DFT results

Within r²SCAN, Ba$_3$La$_4$O$_9$ (R3, No. 146) is found to have a V/N of 19.8 A^3/atom.
U2V2O11 (P21/c) was studied in derived from AMSET without the carriers' screening of phonons (r2SCAN's bands fitted to HSE06's, with spin-orbit coupling), and from the phonons' Boltzmann equation (r2SCAN), where its dimensionless figure of merit at 900 K, optimised over electron concentration, with the phonon thermal conductivity scaled from 300 K equals 0.087.